Simulation summary

Within HSE06 hybrid DFT, a neutral Zr-on-Ti antisite in ZrTiAs2Te2 (Imm2) (30-atom cell, from the pure elements) (remark: doubtful: it includes the strain energy of another functional's geometry) is found to have a defect formation enthalpy ΔH_f of -0.8 eV. Within GGA-PBEsol, a neutral Sn vacancy in Ca2SnS4 (Pbam) (28-atom cell, from the pure elements) (remark: doubtful) is found to have a defect formation enthalpy ΔH_f of 6.2 eV. A neutral aluminum vacancy (V_Al) in AlHfMn4 (F-43m, cubic) (24-atom supercell, referenced to the pure elements) was studied in PET-OMat-S (machine-learned potential), where its defect formation enthalpy ΔH_f equals 3.6 eV. Within r2SCAN meta-GGA, a neutral bismuth vacancy (V_Bi) (site 2 of 3) in Bi3Fe3O12PbTi (P1, triclinic) (40-atom supercell, referenced to the pure elements) (remark: not the ground state; doubtful: two programs disagree under PBEsol) is found to have a defect formation enthalpy ΔH_f of 4.5 eV. A neutral Cu interstitial in HgZn7S4Te4 (P3m1) (48-atom cell, from the pure elements) was studied in PBEsol+D3(BJ) (remark: doubtful: it includes the strain energy of another functional's geometry), where its defect formation enthalpy ΔH_f equals 1.4 eV. Within GGA-PBEsol, a neutral indium-on-iridium antisite defect (In_Ir) (4-fold site) in In2Ir2Sr (P4/nmm, tetragonal) (30-atom supercell, referenced to the pure elements) is found to have a defect formation enthalpy ΔH_f of -0.2 eV. Within r2SCAN meta-GGA, a neutral Cd vacancy (site 2 of 6) in Cd3ZnS4 (Pm) (32-atom cell, from the pure elements) is found to have a defect formation enthalpy ΔH_f of 4.4 eV. A neutral aluminum-on-gallium antisite defect (Al_Ga) in Al3As2GaN2 (Pm, monoclinic) (32-atom supercell, referenced to the pure elements) was studied in GGA-PBEsol, where its defect formation enthalpy ΔH_f equals -1.0 eV.